Computed values

crystal	symmetry	system	functional	remark	result
orthorhombic NbTi8Si2	Pbam, No. 55	-	DFT-LDA	-	volume 15.5 Å^3/atom
orthorhombic Hg5Ta4Dy	Cmmm, No. 65	-	Meep, on r2SCAN	-	dense L/S contrast of the mask 92.3 %; best focus (BF) difference between two pitches on the photomask 11.6 nm
trigonal Al2GaAs3	P3m1, No. 156	-	r2SCAN meta-GGA	-	density 4.22 g cm⁻³; ΔE vs. competing phases 2 meV atom⁻¹; energy of cohesion 3.67 eV atom⁻¹
tetragonal Be4ZnSe5	I-4m2, No. 119	temperature: 300, grain: 20	r2SCAN meta-GGA	-	c-axis lattice thermal conductivity at room temperature from the Boltzmann transport equation with r2SCAN 15.23 W/(m·K)
tetragonal Sn2Ru4TiZr	P4/mmm, No. 123	temperature: 300	r2SCAN+rVV10	without scattering by electrons	LTC in the direction of easiest heat flow at room temperature from the phonon Boltzmann equation at the r2SCAN level 19.00 W/(m·K); κL (avg., isotopically pure, 300 K, r2SCAN-BTE) 22.78 W/(m·K); κph,a (300 K, r2SCAN BTE) 19.00 W/(m·K); b-axis lattice thermal conductivity at room temperature from the Boltzmann transport equation with r2SCAN 19.00 W/(m·K); c-axis lattice thermal conductivity at room temperature from the Boltzmann transport equation with r2SCAN 17.98 W/(m·K)
Cu2HgSiTe4	I-4	-	HSE06 hybrid DFT	-	calculated Eg^dir 1.04 eV
FeCoNi2	P4/mmm	pair: Co Ni	a learned potential, in random cells that it relaxed and DFT didn't	-	MLFF-predicted energy of ordering for MLFF-relaxed structures not relaxed in DFT 2 meV atom⁻¹
cubic Al3Ga4ZnCu4	P-43m, No. 215	-	r2SCAN meta-GGA	-	formation enthalpy -0.14 eV atom⁻¹
rhombohedral RhSm2Sr5	R-3m, No. 166	-	r2SCAN meta-GGA	-	spectral bandwidth of optical hyperbolicity 0.00 eV; C* 7; L* value 77; redness (a*) -2; colour coordinate b* 7; lowest principal plasma energy 1.77 eV
hexagonal ZrSc2NaO2N2	P63/mmc, No. 194	-	r2SCAN+rVV10	-	bulk modulus 160 GPa
rhombohedral Ir3Te4(0001)	R-3m, No. 166	-	r2SCAN+rVV10	-	surface energy per unit area 0.37 J/m^2
KNa9In2O8	Pnma	-	r2SCAN meta-GGA	-	bulk modulus 56 GPa
triclinic V3Ta3Ti2O16	P1, No. 1	-	HSE06 hybrid DFT	-	calculated Eg^dir 2.51 eV
rhombohedral SnGe(01-18)	R-3m, No. 166	-	r2SCAN meta-GGA	-	surface energy per unit area 0.89 J/m^2
monoclinic AlSbSe	Pm, No. 6	-	at 0 K, r2SCAN+rVV10	-	max. clamped EO coefficient rij 1.62 pm/V; max. n³r^S 23.3 pm/V; clamped n³r/ε in the optimal direction (ε parallel to the applied field) 3.66 pm/V
rhombohedral NiMgO2	R-3m, No. 166	temperature: 300	Boltzmann equation in r2SCAN+U	without scattering by spins	average lattice thermal conductivity at room temperature (r2SCAN+U) 25.1 W/(m·K); r2SCAN+U BTE phonon thermal conductivity κph in the direction of poorest heat conduction at room temperature 21.79 W/(m·K); κL,max/κL,min at room temperature from the r²SCAN+U phonon BTE 1.23
Ga3Al6Sb5As4	C2	-	r2SCAN+rVV10	-	bulk modulus 65 GPa
ZnSiSb2	I-42d	temperature: 300, bands: hse06, carriers: electrons, doping: 19	phonons at Γ and the response to a field (r2SCAN)	-	total (electronic + ionic) dielectric constant passed to AMSET 15.2; effective POP energy 26 meV
ZnSi5As2	P-4m2	-	HSE06 hybrid DFT	-	net magnetization 0.00 μ_B/atom
monoclinic Bi6Mg5CaBa3(401)	Cm, No. 8	-	r2SCAN meta-GGA	may be polar	surface energy per unit area 0.48 J/m^2
triclinic GeNb2Te4	P-1, No. 2	temperature: 300	r2SCAN+rVV10	-	LTC in the direction of easiest heat flow at room temperature from the phonon Boltzmann equation at the r2SCAN level 13.62 W/(m·K); κL (avg., isotopically pure, 300 K, r2SCAN-BTE) 9.53 W/(m·K); four-phonon scattering rate of heat-carrying phonons normalized to their total rate at room temperature (Boltzmann equation, r2SCAN functional) 2.3 %; phonon mean-free-path at a normalised accumulated thermal conductivity of 0.5 at room temperature (Peierls–Boltzmann equation, r²SCAN) 90.9 nm; κph,a (300 K, r2SCAN BTE) 2.55 W/(m·K); b-axis lattice thermal conductivity at room temperature from the Boltzmann transport equation with r2SCAN 12.85 W/(m·K)
YPSe4	P-1	(011) surface	r2SCAN+rVV10	-	surface energy per unit area 0.24 J/m^2
monoclinic Cs2Nd2SeO6TeI4	Pm, No. 6	-	HSE06 hybrid DFT	4f levels left out	calculated energy gap 4.14 eV
NaRhGeO4	Pmmn	-	r2SCAN meta-GGA	-	density 5.15 g cm⁻³; ΔE vs. competing phases -7 meV atom⁻¹; energy of cohesion 4.67 eV atom⁻¹
tetragonal Zr4O5N2(111)	I4cm, No. 108	-	r2SCAN meta-GGA	-	surface energy per unit area 1.21 J/m^2
orthorhombic TlAu2Na	Cmcm, No. 63	-	r2SCAN meta-GGA	-	net magnetization 0.00 μ_B/atom
monoclinic CdHgAs2P2	C2, No. 5	-	r2SCAN+rVV10	-	formation enthalpy -0.07 eV atom⁻¹
Mg8Ru5Os3B32	Pm	-	HSE06 hybrid DFT	-	calculated energy gap 0.00 eV
monoclinic Nb2TaCs3O6F6	Pc, No. 7	-	r2SCAN, of the electrons alone, at long wavelengths	-	optical anisotropy Δn 0.304; refractive index 1.830
CaNi2Si2	I4/mmm	-	r2SCAN meta-GGA	-	density 4.69 g cm⁻³; ΔE vs. competing phases -39 meV atom⁻¹; energy of cohesion 4.80 eV atom⁻¹; D(EF) 0.54 per eV per atom
tetragonal Sn5In6	I4/mmm, No. 139	-	DFT (PBEsol)	-	density 7.47 g cm⁻³; ΔE vs. competing phases 7 meV atom⁻¹; D(EF) 0.50 per eV per atom
rhombohedral Ti2AlLiO6	R3, No. 146	-	HSE06 hybrid DFT	-	calculated energy gap 5.08 eV